Nb₃TeI₇ in P6₃mc by r2SCAN+rVV10 => avg. Bader charge (Nb) 1.24 e, avg. Bader charge (Te) -0.51 e, avg. Bader charge (I) -0.46 e
AgIn in Pmmn by r²SCAN => avg. Bader charge (Ag) -0.20 e, avg. Bader charge (In) 0.20 e
YScHf in Cmcm by r²SCAN => avg. Bader charge (Y) 0.08 e, avg. Bader charge (Sc) 1.15 e, avg. Bader charge (Hf) -1.22 e
SrAg2Au3 in P6/mmm by r²SCAN => avg. Bader charge (Sr) 1.49 e, avg. Bader charge (Ag) -0.07 e, avg. Bader charge (Au) -0.45 e
Co₃Ni in P4/mmm by r²SCAN => avg. Bader charge (Co) 0.05 e, avg. Bader charge (Ni) -0.15 e
Nb2V3Fe in P63/mmc by r²SCAN => avg. Bader charge (Nb) 0.53 e, avg. Bader charge (V) 0.08 e, avg. Bader charge (Fe) -1.31 e
Cu₂MnV₃(PO₄)₆ in P1 by r2SCAN+U => avg. Bader charge (Cu) 1.19 e, avg. Bader charge (Mn) 1.99 e, avg. Bader charge (V) 2.31 e, avg. Bader charge (P) 3.90 e, avg. Bader charge (O) -1.45 e
Co₄RhS₈ in C2/m by r²SCAN => avg. Bader charge (Co) 0.79 e, avg. Bader charge (Rh) 0.58 e, avg. Bader charge (S) -0.47 e
NaCuCoO₄ in P2/m by r2SCAN+U => avg. Bader charge (Na) 0.89 e, avg. Bader charge (Cu) 1.45 e, avg. Bader charge (Co) 1.53 e, avg. Bader charge (O) -0.97 e
Co7Pt3 in C2/m by r²SCAN => avg. Bader charge (Co) 0.36 e, avg. Bader charge (Pt) -0.84 e
Cs₄Ac₃BiS₈ in R3̄m by r2SCAN+rVV10 => avg. Bader charge (Cs) 0.79 e, avg. Bader charge (Bi) 1.37 e, avg. Bader charge (Ac) 2.06 e, avg. Bader charge (S) -1.34 e
YbPdIn in P6̄2m by r²SCAN => avg. Bader charge (Yb) 1.38 e, avg. Bader charge (Pd) -1.27 e, avg. Bader charge (In) -0.11 e
Ca₂ZrNbN₄ in P2/m by r²SCAN => avg. Bader charge (Ca) 1.39 e, avg. Bader charge (Zr) 2.25 e, avg. Bader charge (Nb) 2.22 e, avg. Bader charge (N) -1.81 e
SrNiCuGe in R3m by r²SCAN => avg. Bader charge (Sr) 1.35 e, avg. Bader charge (Ni) -0.50 e, avg. Bader charge (Cu) -0.31 e, avg. Bader charge (Ge) -0.55 e
Ca3NpN4 in I4/mmm by r²SCAN => avg. Bader charge (Ca) 1.45 e, avg. Bader charge (Np) 2.23 e, avg. Bader charge (N) -1.65 e
BaHg₄ in I4/mmm by r²SCAN => avg. Bader charge (Ba) 1.35 e, avg. Bader charge (Hg) -0.34 e
Lu2CoAl3 in P63/mmc by r²SCAN => avg. Bader charge (Lu) 1.36 e, avg. Bader charge (Co) -1.90 e, avg. Bader charge (Al) -0.27 e
V₃Ni₂Ir₃ in Immm by r²SCAN => avg. Bader charge (V) 1.23 e, avg. Bader charge (Ni) -0.20 e, avg. Bader charge (Ir) -1.10 e
Rb3Pb2USe6 in C2/m by r2SCAN+rVV10 => avg. Bader charge (Rb) 0.79 e, avg. Bader charge (Pb) 0.97 e, avg. Bader charge (U) 2.02 e, avg. Bader charge (Se) -1.05 e
langasite-type Sr₃Al₃TaSi₂O₁₄ by r²SCAN => avg. Bader charge (Sr) 1.68 e, avg. Bader charge (Al) 2.57 e, avg. Bader charge (Ta) 3.07 e, avg. Bader charge (Si) 3.31 e, avg. Bader charge (O) -1.60 e
CrMo₂Te₂Se₄ in Pc by r2SCAN+rVV10 => avg. Bader charge (Cr) 0.84 e, avg. Bader charge (Mo) 1.08 e, avg. Bader charge (Te) -0.41 e, avg. Bader charge (Se) -0.55 e
TiGeMoO₆ in P3̄1c by r2SCAN+U => avg. Bader charge (Ti) 2.40 e, avg. Bader charge (Ge) 2.54 e, avg. Bader charge (Mo) 2.46 e, avg. Bader charge (O) -1.23 e
HfZr₂Ir₂CuAl₃ in Amm2 by r²SCAN => avg. Bader charge (Hf) 1.68 e, avg. Bader charge (Zr) 1.64 e, avg. Bader charge (Ir) -3.00 e, avg. Bader charge (Cu) -2.59 e, avg. Bader charge (Al) 1.21 e
SrNi₃In₂ in P6/mmm by r²SCAN => avg. Bader charge (Sr) 1.34 e, avg. Bader charge (Ni) -0.46 e, avg. Bader charge (In) 0.01 e